First-principles data

* rhombohedral lithium selenate (R-3): r2SCAN band-gap shift per unit pressure 44.9 meV/GPa, theoretical volume deformation potential of the band gap a_V -2.30 eV, theoretical derivative of the smallest direct gap with respect to ln V -2.41 eV, bulk modulus −V(∂P/∂V) 51.2 GPa
* cubic hafnium oxysulfide (P2₁3): r2SCAN band-gap shift per unit pressure -8.0 meV/GPa, theoretical volume deformation potential of the band gap a_V 1.21 eV, theoretical derivative of the smallest direct gap with respect to ln V -0.15 eV, bulk modulus −V(∂P/∂V) 151 GPa